Computed values

- silver aluminium sulfide in P3m1, +3% shear strain between [1-100] and [0001]: DFT-PBEsol hole effective mass (harmonic mean over directions) 0.684 m0, energy difference ΔE with respect to the unstrained lattice 1.220 meV atom⁻¹, shear stress τ 0.727 GPa
- CsTlRuF6 in F-43m: WC spin polarization near EF -100 %, largest atomic spin magnetic moment 1.511 Bohr magnetons
- anti-rutile dititanium nitride, +3% shear strain between [110] and [001]: DFT-PBEsol electronic DOS in a window of about ±0.2 eV centered on the Fermi energy 0.479 states/eV per atom, energy difference ΔE with respect to the unstrained lattice 5.061 meV atom⁻¹, shear stress τ 4.472 GPa
- MoCr4Ga in F-43m: DFT (LDA) formation energy per atom 0.01 eV/atom
- SrLa3Te4 in Cmmm: PET-MAD-S 1.6 (machine-learned potential) atomic volume 34.4 A^3/atom
- Ba2Bi2O5 in Ima2: MACE-MPA-0 (machine-learned potential) formation energy per atom -1.98 eV/atom
- ZrNbSi2Bi2 in P4mm, +2.4% uniaxial strain along [001], other dimensions held: DFT-PBEsol (remark: doubtful) electronic DOS in a window of about ±0.2 eV centered on the Fermi energy 0.299 states/eV per atom
- α-cesium lead chloride: PBEsol+D3(BJ) computed VBM–CBM gap 1.81 eV